DFT results

1. monoclinic GaAlS<sub>3</sub> (Cc, #9): SevenNet-0 (machine-learned potential) mean atomic volume 22.4 A^3/atom